## SrGa₂O(BO₃)₂ [R-3c, No. 167]
DFT (r2SCAN) results
ΔEf: -2.53 eV per atom

## Ca₃Ni₄Ga₄ [I-43m, No. 217]
DFT (r2SCAN) results
ΔEf: -0.51 eV per atom

## tellurium [P3₁21, No. 152]
DFT (r2SCAN) results
ΔEf: 0.00 eV per atom
observed: Te (amorphous): formation enthalpy 2.7 kcal/mol (298 K)

## Ga2Se5 [C2/m]
HSE06+D3 results
ΔEf: -0.46 eV per atom

## Ba₃BiAs₄ [Immm, No. 71]
r2SCAN+rVV10 results
ΔEf: -1.02 eV per atom

## Sc₁₆Ge₁₅VO₅₆ [R-3m, No. 166]
DFT (r2SCAN) results
ΔEf: -2.79 eV per atom

## LiCN₅H₂ [P2₁/c, No. 14]
r2SCAN+rVV10 results
ΔEf: -0.23 eV per atom

## CsSbTeO₆ [Imma, No. 74]
hybrid DFT (HSE06) results
ΔEf: -1.37 eV per atom

## scheelite-type rubidium pertechnetate
HSEsol results
ΔEf: -1.67 eV per atom

## Cd3ZnO4 [Pmn21]
DFT (r2SCAN) results
ΔEf: -1.29 eV per atom

## Zr₄SiC₂ [Cmcm, No. 63]
DFT (r2SCAN) results
ΔEf: -0.89 eV per atom

## orthorhombic divanadium carbide
DFT (r2SCAN) results
ΔEf: -0.56 eV per atom
observed: V2C (phase not stated): formation enthalpy -147.4 kJ/mol

## CsGe₂₆Te₂₇ [Fm-3m, No. 225], spin-paired calculation
HSEsol results
ΔEf: -0.05 eV per atom

## Fe₂Ni₅Al [I4/mmm, No. 139]
DFT (r2SCAN) results
ΔEf: -0.24 eV per atom

## ZnMn₂S₄ [I4₁/amd, No. 141]
hybrid DFT (HSE06) results
ΔEf: -0.81 eV per atom

## Ba3Al3N5 [P-1]
hybrid DFT (HSE06) results
ΔEf: -1.02 eV per atom

## Gd₄SiI₅ [C2/m, No. 12]
DFT (r2SCAN) results
ΔEf: -1.37 eV per atom

## ordered ZnSiAs₁.₅P₀.₅ [C2, No. 5]
r2SCAN+D4 results
ΔEf: -0.31 eV per atom

## MoP₂O₇ [Pa-3, No. 205]
r2SCAN+U results
ΔEf: -2.30 eV per atom

## DyNi₄In₆ [I-42m, No. 121]
DFT (r2SCAN) results
ΔEf: -0.34 eV per atom

## La₂YO₃ [P-3m1, No. 164]
DFT (r2SCAN) results
ΔEf: -3.08 eV per atom

## VSbO5 [C2/c]
r2SCANh results
ΔEf: -1.98 eV per atom

## Ag₈SnAs₇Se₁₆ [P-1, No. 2]
r2SCANh results
ΔEf: -0.12 eV per atom

## CaAg₈Zn₄ [I4/mmm, No. 139]
DFT (r2SCAN) results
ΔEf: -0.14 eV per atom